Simulation summary

Formula & Space group & Method & Result \\
\hline
monoclinic PtSe₂TeY₄ & No. 10 & r2SCAN+rVV10 & mean Bader atomic volume of yttrium 16.0 Å³; mean Bader atomic volume of platinum 36.0 Å³; mean Bader atomic volume of tellurium 37.9 Å³; mean Bader atomic volume of selenium 33.0 Å³ \\
tetragonal HfLa₂N₂Se₂ & No. 139 & r2SCAN meta-GGA & mean Bader atomic volume of lanthanum 20.0 Å³; mean Bader atomic volume of hafnium 10.8 Å³; mean Bader atomic volume of nitrogen 14.1 Å³; mean Bader atomic volume of selenium 30.9 Å³ \\
Mn2Al5 & C2/m & r2SCAN meta-GGA & mean Bader atomic volume of manganese 17.1 Å³; mean Bader atomic volume of aluminum 13.5 Å³ \\
orthorhombic MnSbSn₂Te₅ & No. 36 & r2SCAN+rVV10 & mean Bader atomic volume of manganese 14.2 Å³; mean Bader atomic volume of tin 27.9 Å³; mean Bader atomic volume of antimony 27.7 Å³; mean Bader atomic volume of tellurium 36.4 Å³ \\
orthorhombic Ag₂Mg₁₀Sr & No. 69 & r2SCAN meta-GGA & mean Bader atomic volume of strontium 22.3 Å³; mean Bader atomic volume of magnesium 16.0 Å³; mean Bader atomic volume of silver 43.6 Å³ \\
CaZrTeO6 & P-31c & r2SCAN meta-GGA & mean Bader atomic volume of calcium 12.6 Å³; mean Bader atomic volume of zirconium 10.3 Å³; mean Bader atomic volume of tellurium 8.4 Å³; mean Bader atomic volume of oxygen 15.3 Å³ \\
monoclinic F₇PaRb₂ & No. 15 & r2SCAN meta-GGA & mean Bader atomic volume of rubidium 25.3 Å³; mean Bader atomic volume of protactinium 13.8 Å³; mean Bader atomic volume of fluorine 14.5 Å³ \\
cubic Br₆LiRb₂Sb & No. 225 & r2SCAN+rVV10 & mean Bader atomic volume of rubidium 31.2 Å³; mean Bader atomic volume of lithium 3.8 Å³; mean Bader atomic volume of antimony 19.3 Å³; mean Bader atomic volume of bromine 39.5 Å³ \\